Simulation summary

We ran DFT-r2SCAN on Be on Ga's site at the perfect screw dislocation in GaAs (F-43m) (Burgers vector 1/2⟨110⟩, line along ⟨110⟩, core structure: glide set, reconstructed with a double period, one defect per 16.0 Å of line) (remark: not checked against measurements) and found that its (+1/-1) transition level above the bulk valence band maximum for the defect at the dislocation core is 0.32 eV.

When Al(N(CH3)2)3 adsorbed on Al/Cu-terminated θ-CuAl2(101) is calculated with rev-vdW-DF2 (remark: this method missed its lab check on binding energies), the free energy of adsorption with harmonic vibrational contributions at 200 °C and 10 Pa is -0.91 eV, the free energy of adsorption with harmonic vibrational contributions at 300 °C and 10 Pa is -0.61 eV and the free energy of adsorption with harmonic vibrational contributions at 400 °C and 10 Pa is -0.31 eV.